Computed values

1T-PdTe2(0001)/tetragonal ZnSnAs2(110) junction / r2SCAN+rVV10 / shortest film–substrate distance: 2.70 Å / dipole-induced potential shift at the interface: 0.14 eV
β-Ta2N(10-10)/tetragonal Zn3P2(001) junction / r2SCAN+rVV10 (remark: this method failed a lab check: work of separation) / ideal work of separation: 2.23 J m-2
orthorhombic PtSi(101)/hexagonal Mg3BN3(10-10) junction / r2SCAN+rVV10 / shortest film–substrate distance: 1.87 Å / dipole-induced potential shift at the interface: 1.91 eV
α-MoB-structured MoB(112) with a Pd(111) overlayer / r2SCAN+rVV10 / ideal work of separation: 4.09 J m-2 / work of adhesion (limited to the metal's work of cohesion): 3.78 J m-2 / contact angle: 0 degrees / interfacial separation: 1.77 Å
ScSi on AlGaN2(10-10) / r2SCAN with HSE06 band edges (remark: this method failed its lab check) / Φ_Bn: 1.72 eV / Φ_Bp: 2.47 eV
C54-TiSi2(311)/Si(111) interface with Al substituted for Si, impurity sheet density 1.3×10¹⁴ cm⁻² / HSE06 (remark: an idealized interface; the same calculation in r2SCAN failed its lab check) / n-type Schottky barrier height: 0.56 eV / p-type SBH: 0.59 eV
Pnma Co2Si(100) on Fdd2 Sr3P4(010) / r2SCAN+rVV10 with HSE06 band edges (remark: this method failed a lab check: a barrier's change between two metals on one substrate) / Φ_Bn: 0.55 eV / Φ_Bp: 0.95 eV
Pm-3m TlBr(110) on P41212 SiO2(100) / r2SCAN+rVV10 / shortest film–substrate distance: 2.25 Å
O as an interstitial at the interface of CoSi2(111) on Si(111), type A, 1.95×10¹⁴ per cm² / HSE06 (remark: the contact is strongly strained; a lone dopant may differ; an idealized interface; the same calculation in r2SCAN failed its lab check) / segregation energy relative to bulk silicon: -0.37 eV / interface segregation energy with respect to a bulk-like site in CoSi2: -1.53 eV / dopant energy difference (CoSi2 interior minus Si interior): 1.16 eV
Nb on top of InAlP2(001) / r2SCAN with HSE06 band edges (remark: this method failed a lab check: a barrier's change between two contacts on one III–V crystal; this method failed a lab check: a barrier's change between two nitrides or other such compounds on Si or Ge) / Φ_Bn: 1.13 eV / Φ_Bp: 1.11 eV
In0.875Al0.125As0.5P0.5/InGaAs (75% In), strained to InP (001) / HSE06 + SOC / conduction band offset E_c(In0.75Ga0.25As) − E_c(In0.875Al0.125As0.5P0.5): -0.364 eV / valence band offset E_v(In0.875Al0.125As0.5P0.5) − E_v(In0.75Ga0.25As): -0.289 eV / calculated band gap of In0.875Al0.125As0.5P0.5: 1.101 eV / calculated band gap of In0.75Ga0.25As: 0.448 eV
cubic BaSe(100) contacted by hcp Lu(10-11) / r2SCAN+rVV10 with HSE06 band edges (remark: this method failed a lab check: a barrier's change between two metals on one substrate) / Φ_Bn: 0.11 eV / Φ_Bp: 2.55 eV
largely disordered NiSr–a-ZrO2 interface, interfacial oxygen 7 nm⁻² / r2SCAN with HSE06 band edges (remark: a learned potential made the glass; doubtful) / Φ_Bp: 4.375 eV
AlAsP (75% P)/AlGaP (68.75% Al), strained to Al0.875Ga0.125P (001) / HSE06 + SOC / conduction band offset E_c(Al0.6875Ga0.3125P) − E_c(AlAs0.25P0.75): 0.171 eV / valence band offset E_v(AlAs0.25P0.75) − E_v(Al0.6875Ga0.3125P): 0.034 eV / calculated band gap of AlAs0.25P0.75: 2.023 eV / calculated band gap of Al0.6875Ga0.3125P: 2.227 eV
Al2O3(01−12) (corundum type) with a Ta(110) overlayer / r2SCAN+rVV10 with HSE06 band edges / Φ_Bn: 3.57 eV
cubic Ca3SnO(110) contacted by rhombohedral As(0001) / r2SCAN+rVV10 with HSE06 band edges (remark: this method failed a lab check: a barrier's change between two metals on one substrate) / Φ_Bn: 0.65 eV / Φ_Bp: -0.41 eV
orthorhombic LaRh(010)/B27-TiB(210) junction / r2SCAN+rVV10 / ideal work of separation: 2.26 J m-2 / shortest film–substrate distance: 2.20 Å / CPD: -1.57 eV
amorphous SiO2/largely crystalline HfO2 with a layer of Zr-Sc oxide containing 75% Zr and 25% Sc / r2SCAN with HSE06's opening (remark: a learned potential made the glass) / calculated band gap E_g of the slab: 5.098 eV
Re on top of N-terminated diamond(100) / r2SCAN with HSE06 band edges (remark: this method failed its lab check) / Φ_Bn: 3.21 eV / Φ_Bp: 2.09 eV
Hf3Ge2 on diamond(110) / r²SCAN / interfacial energy: 3.50 J m-2
Cu on top of diamond(111) / r²SCAN / interfacial energy: 3.97 J m-2
tetragonal Ir3Si(001)/cubic CoSi2(110) junction / r2SCAN+rVV10 / ideal work of separation: 5.14 J m-2 / shortest film–substrate distance: 2.32 Å / CPD: 0.36 eV
crystalline Au3Ta–a-ZrO2 interface, interfacial oxygen 2 nm⁻² / r²SCAN (remark: a learned potential made the glass) / electrode work function (WF) after interface cleavage: 5.076 eV / unrelaxed work of separation: 3.082 J m-2
P63/mmc Cr2AlC(0001) on Pnma SrV2O6(100) / r2SCAN+rVV10 (remark: this method failed a lab check: work of separation) / ideal work of separation: 1.09 J m-2
P63mc GaN(11-20) on P4/nmm SnO(001) / r2SCAN+rVV10 / ideal work of separation: 0.80 J m-2 / shortest film–substrate distance: 2.78 Å / dipole-induced potential shift at the interface: 1.19 eV
TaN(10-10) [P-6m2]/δ-NbN(100) junction / r2SCAN+rVV10 / ideal work of separation: 1.84 J m-2 / shortest film–substrate distance: 2.05 Å / CPD: 2.39 eV
NbGe2 on ZnO(0001) / r²SCAN / interfacial energy: 1.33 J m-2
crystalline Pd3Re on amorphous Al2O3 with 2 O/nm² between them / r2SCAN with HSE06 band edges (remark: a learned potential made the glass; doubtful) / Φ_Bp: 3.336 eV
cubic GaSb(110) contacted by hexagonal Cr2AlC(0001) / r2SCAN+rVV10 with HSE06 band edges (remark: this method failed a lab check: a barrier's change between two metals on one substrate) / Φ_Bn: 0.38 eV / Φ_Bp: 0.24 eV
AlAs0.125Sb0.875/Al0.5625Ga0.4375Sb on GaSb(001) / HSE06 + SOC / conduction band offset E_c(Al0.5625Ga0.4375Sb) − E_c(AlAs0.125Sb0.875): -0.012 eV / valence band offset E_v(AlAs0.125Sb0.875) − E_v(Al0.5625Ga0.4375Sb): -0.264 eV / calculated band gap of AlAs0.125Sb0.875: 1.508 eV / calculated band gap of Al0.5625Ga0.4375Sb: 1.232 eV
PbTiO3/AgSbO3, strained to SrTiO3 (001) / a dielectric-dependent hybrid + SOC (remark: this method failed a lab check: barrier for electrons) / conduction band offset E_c(AgSbO3) − E_c(PbTiO3): -1.916 eV
R3m RbIO3(11-20) on C2/m HgCdO2(100) / r2SCAN+rVV10 / ideal work of separation: 0.60 J m-2 / shortest film–substrate distance: 2.40 Å / dipole-induced potential shift at the interface: -0.74 eV